{"compound": "Al(CH3CH(CH2)CH3)I2 adsorbed on Al/Cu-terminated η2-CuAl(001) (axes b < c < a)", "method": "detailed balance with unit sticking on rev-vdW-DF2", "remark": "this method missed its lab check on binding energies", "log10 of the desorption rate constant in s⁻¹ (200 °C)": -7.5, "log10 of the desorption rate constant in s⁻¹ (300 °C)": -3.0, "log10 of the desorption rate constant in s⁻¹ (400 °C)": 0.0}
{"compound": "monoclinic zirconia", "system": "Y_Zr-F_O associate, charge +1, spin 1/2, on the O site with 3 Zr at a mean 2.09 Å, about C1 symmetry, nucleus: Zr with 7 O at 2.07 to 2.19 Å, 2.16 Å from the atom with the most spin", "method": "HSE06", "remark": "the isotropic part lacks core polarization", "axial ⁹¹Zr hyperfine coupling b (A∥ = a + 2b) [MHz]": -0.71}
{"compound": "substrate-free alpha-Al2O3 film (R-3c corundum) with (0001) orientation and 7 layers of cations", "system": "indexed on a 4.8 × 4.8 × 13.0 Å cell, 2×2 cell, bare, doped with 2 N for O and 1 O vacancy per 78 Å² cell, dopants in the second cation layer", "method": "PBEsol on r2SCAN+rVV10 geometries", "remark": "the same calculation in r2SCAN+rVV10 missed its lab check; includes a move of the O vacancy to the surface", "segregation energy from the film's middle (negative if favorable) [eV per N]": -0.970}
{"compound": "hydroxylated wurtzite ZnO(0001), with 5.6 bridging OH per nm²", "system": "C atom (bonded to 2 H, C and S) of intact adsorbed EtSH, coverage 0.92 per nm²", "method": "r2SCAN ΔSCF on r2SCAN+rVV10 geometries", "remark": "its lab check passed, but had no case like this; the slab has an unscreened polarization field; the slab's own field lowers the top's lines by roughly 0.2 eV against the substrate's; at best metastable, as a reacted form is lower; a bond of the surface opens", "core-level C 1s binding energy (from the vacuum level of the adsorbate-free surface, calibrated to one measured line) [eV]": 289.42}
{"compound": "InAlP2:Se (space group P-4m2) with Se substituting 1.56% of P, [Se_P] = 3.4×10²⁰ cm⁻³", "system": "ordered alloy, periodic array of neutral dopants, at the undoped r2SCAN lattice, no spin-orbit coupling", "method": "r2SCAN", "remark": "not checked against measurements", "Fermi level above the conduction band edge (undoped host with as many electrons in rigid bands) [eV]": 0.182, "density of states at the Fermi level (undoped host with as many electrons in rigid bands) [per eV per cm³]": 3.5e+21}
{"compound": "O(2×1)/W(110) with threefold-hollow adsorption at θ_O = 0.5", "system": "Cl atom (in Cl3Ti; bonded to Ti) of the adsorbed product of the step TiCl4 → TiCl3* + Cl*, coverage 0.88 per nm²", "method": "PBEsol ΔSCF on r2SCAN+rVV10 geometries", "remark": "not checked against measurements; the product may have lower forms", "core-level Cl 2p3/2 binding-energy shift (relative to Cl bonded to Ti in gaseous TiCl4, after adding the adsorbate-free surface's work function) [eV]": -2.58}
{"compound": "Ti diffusion along the coincidence interface of Mo(110) with Ta-terminated WC-type TaN(0001)", "system": "matched at 15:14 surface cells, rotated by 0.4°, TaN strained by 1.4% and -0.7%", "method": "PBEsol", "remark": "the same calculation in r2SCAN missed its lab check; an idealized interface", "activation energy including any defect formation (along [-111]) [eV]": 4.74, "activation energy including any defect formation (along [1-12]) [eV]": 4.39, "activation energy in the easiest direction minus the bulk's [eV]": 0.01, "activation energy in the easiest direction minus the bulk's, plus the segregation energy [eV]": 0.12}
{"compound": "the reaction Al(Me-amd)(C2H5)2* → Al(Me-amd)(C2H5)* + C2H5* on Al/Cu-terminated θ-CuAl2(101)", "system": "Me-amd: N,N'-dimethylacetamidinate", "method": "optB88-vdW//rev-vdW-DF2", "remark": "the same calculation in rev-vdW-DF2 missed its lab check", "activation barrier from the adsorbed reactant [eV]": 0.33, "energy of the transition state relative to the gas-phase reactant [eV]": -1.25}
{"compound": "GaAs", "space_group": "F-43m", "system": "interstitial F at the Ga core of the perfect 60° dislocation, Burgers vector 1/2⟨110⟩, line along ⟨110⟩, glide plane (111), core structure: glide set, with a 5/7 ring and a single period, one defect per 16.0 Å of line", "method": "r2SCAN", "remark": "this method missed its lab check in Si; includes the potential of a charged line, which depends on the cell", "binding energy to the dislocation (positive if they attract, charge -1) [eV]": 1.39}
{"compound": "amorphous In-Ga-Zn-O (In:Ga:Zn = 1:1:4)", "system": "O atom (neighbours Ga at 1.87 Å (which has 4 O), Zn at 1.94 Å (4 O), In at 2.13 Å (5 O); 2.86 Å from the defect) at an O vacancy (charge +2; the missing O was bonded to 1 In and 2 Zn; nearest metals Zn at 1.9 Å, Zn at 2.2 Å, Zn at 2.6 Å, In at 3.0 Å and In at 3.4 Å)", "method": "r2SCAN with half a core hole", "remark": "such values missed their lab check; a learned potential made the glass", "shift of the onset of the O K-edge absorption (relative to the same atom without the defect) [eV]": -0.46, "shift of the centroid of the O K-edge absorption (relative to the same atom without the defect) [eV]": -0.02}
{"compound": "Al monomer at a close-packed step on Ta(110)", "method": "r2SCAN+rVV10", "remark": "the program warned about an electronic state; the slab's magnetism may be an artefact", "energy at the step's foot relative to the terrace [eV]": -0.908}
{"compound": "bixbyite indium oxide", "space_group": "Ia-3", "system": "point defect Sc_In, C2-symmetric In site, charge +2, no free-carrier scattering, 1e20 defects/cm³", "method": "HSE06 (partly with r2SCAN force constants) + T-matrix and Boltzmann transport", "remark": "the same calculation in r2SCAN missed its lab check on dopants that give free carriers; the defect's scattering is probably a little low", "reduction of the lattice thermal conductivity at 300 K [%]": 11, "added thermal resistivity at 300 K [m K/kW]": 9.6}
{"compound": "clean (10-10) surface of GaN", "system": "surface Ga atom (bonded to 3 N, and to F of the adsorbate; 0.1 Å above the adsorbate-free surface's top heavy atom; one of 2 alike) beside reacted SF6 (split into F3S (on N), F (on N) and 2 × F (on Ga)), coverage 1.01 per nm²", "method": "HSE06 ΔSCF on r2SCAN+rVV10 geometries", "remark": "its lab check passed, but had no case like this; other products may be lower", "core-level Ga 2p3/2 binding-energy shift (relative to the substrate's own line) [eV]": 0.50}
{"compound": "Mo3Si", "space_group": "Pm-3n", "system": "free-standing 0.18 nm thick (100) film, 1 atomic layer, both faces Mo/Si-terminated", "method": "RPBE on rescaled r2SCAN geometries", "remark": "partly reconstructed from the ideal cut; functionals differ widely on its moments", "density of states at the Fermi level [states/(eV atom)]": 0.195}
{"compound": "tantalum nitride", "space_group": "P-6m2", "system": "point defect S_i, most stable site, S takes a site of N and pushes that atom out, S next to 6 Ta and 4 N, host N displaced off the lattice sites", "method": "r2SCAN", "shortest S-Ta distance [Å]": 2.27, "shortest S-N distance [Å]": 2.30, "distance of S from the nearest ideal N site (a vacated one) [Å]": 0.08}
{"compound": "antipolar orthorhombic (Pbca) HfO2 with Y on 12.5% of the cation sites and compensating vacancies on 3.12% of the O sites, the dopants filling adjacent cation planes in turn normal to the polar phase's c axis", "system": "stress-free, Hf28Y4O62 cell", "method": "r2SCAN+rVV10", "volume per cation site [Å³]": 33.56}
{"compound": "interstitial O near the interface of SiO2 on Si0.75Ge0.25(110) strained to Si", "system": "0.3 Å into the Si0.75Ge0.25 from interface 1, bonded to 2 Si at charge 0, bonded to 2 Si at charge -2", "method": "r2SCAN", "remark": "one site in one model; one charge is only metastable; its rebonding leaves an atom further out short of a bond; the same calculation in HSE06 missed its lab check", "transition level above valence band of Si0.75Ge0.25 (0/-1) [eV]": 3.56, "transition level above valence band of Si0.75Ge0.25 (-1/-2) [eV]": 0.72}
{"compound": "thermal ALD of TiSi2 by sequential TiCl4, then SiH4, then H2 exposures on Si/Ti-terminated C54-type TiSi2(131) (axes ordered a < b < c)", "system": "doses: 10 Pa for 2 s then 100 Pa for 10 s then 100 Pa for 10 s, with 5 s purges", "method": "a mean-field microkinetic model on r2SCAN+rVV10//rev-vdW-DF2 (worse than guessing on published processes)", "remark": "this model missed its lab check; some by-products' volatility is assumed; saturation is unsure, as dense layers rebuild the surface; no growth of TiSi2; that may be false, as this functional puts deposition too far uphill", "net Si growth per cycle (400 °C) [atoms/nm²]": 0.068, "net Ti growth per cycle (400 °C) [atoms/nm²]": 0.034}
{"compound": "bare (100) surface of TiC", "system": "ordered monolayer of the phosphonic acid C8H19O3P (R-PO(OH)2 → RPO3H* + ½ H2, R = octyl), 3.57 molecules per nm², 1 per cell", "method": "BEEF-vdW on rev-vdW-DF2 geometries", "remark": "this kind of calculation missed its lab check; such changes were mostly too negative", "change in work function on coating [eV]": -0.04}
{"compound": "amorphous In-Zn mixed oxide with a molar In-to-Zn ratio of 1:1", "system": "O atom (bonded to 2 In and 2 Zn; 3.35 Å from the defect) (the higher in coupling of 2 such) at an O vacancy (charge 0; the missing O was bonded to 1 In and 2 Zn; nearest metals Zn at 1.7 Å, In at 1.8 Å, Zn at 2.3 Å, Zn at 3.4 Å and Zn at 3.5 Å)", "method": "LAK on r2SCAN geometries", "remark": "such values missed their lab check; a learned potential made the glass; the structure isn't a minimum in HSE06", "quadrupole coupling C_Q of ¹⁷O [MHz]": 2.56}
{"compound": "inward transport of atomic carbon at the Al3Ta (110) facet terminated by aluminum", "system": "1.4 C atoms/nm², from its most stable site up to 2.15 Å deep to that 2.15 to 5 Å deep", "method": "r2SCAN+rVV10 on rescaled rev-vdW-DF2 geometries", "remark": "not checked against measurements; a whole plane shifted sideways, so it may depend on the slab's size; a lower route may have been missed", "overall barrier (without zero-point energy) [eV]": 2.67}
{"compound": "gas-phase dissociative electron attachment e⁻ + Zr(SiMe3)(OMe)3 → Zr(SiMe3)(OMe)2⁻ + OCH3", "method": "B2GP-PLYP-D3(BJ)//ωB97X-D3(BJ)", "remark": "not checked against measurements; a ground state's spin is unsure", "thermochemical threshold energy at 0 K [eV]": 4.90}
{"compound": "aqueous-phase rupture of the Si–O linkage in Si(OSiH3)2(OH)-OH, a cluster mimicking SiO2, by HF2⁻ in the presence of NH4⁺", "system": "3 further explicit waters, etchant at 1 mol/L, its parts already together, associative path", "method": "ωB97M-V/SMD//B3LYP-D4", "remark": "this method missed its lab check", "Gibbs energy of the third transition state relative to the separated reactants (Si-O breaks, 25 °C) [kJ/mol]": 33.5, "Gibbs energy of the product complex relative to the separated reactants (25 °C) [kJ/mol]": 13.1}
{"compound": "gaseous VCl3(OSiMe3)⁻", "system": "triplet, anion of: trichloro(trimethylsiloxo)vanadium", "method": "ωB97X-D3(BJ)", "Hirshfeld spin population on the trimethylsiloxo ligand": 0.05}